{"compound": "magnesium vanadium oxide Mg₂VO₃", "space_group": "C2/m, monoclinic", "system": "start: HSE06", "method": "G0W0@HSE06", "band gap by G0W0 from HSE06 [eV]": 4.17, "least direct gap within one spin by G0W0 from HSE06 [eV]": 4.20, "splitting of the conduction edge between the spins by G0W0 from HSE06 [eV]": 0.00, "splitting of the valence edge between the spins by G0W0 from HSE06 [eV]": 0.00}
{"compound": "beryllium manganese fluoride BeMnF₄", "space_group": "I4₁/a, tetragonal", "system": "start: HSE06", "method": "G0W0@HSE06", "band gap by G0W0 from HSE06 [eV]": 9.23, "least direct gap within one spin by G0W0 from HSE06 [eV]": 9.45, "splitting of the conduction edge between the spins by G0W0 from HSE06 [eV]": 0.80, "splitting of the valence edge between the spins by G0W0 from HSE06 [eV]": 2.39}